| formula | space group | method | result |
|---|---|---|---|
| Ta₄NbGeB₂ | #140 | DFT (r2SCAN) | electric field gradient (EFG) Vzz at boron nuclei 0.74 ×10²¹ V/m²; quadrupole asymmetry parameter for boron 0.27; unsigned quadrupole coupling constant (QCC) of B 0.731 MHz; highest NQR transition frequency for B 0.370 MHz |
| Ba₆RhAu | #12 | r2SCAN+rVV10 | R(450 nm) 46 %; R(550 nm) 46 %; R(633 nm) 52 %; R(650 nm) 53 % |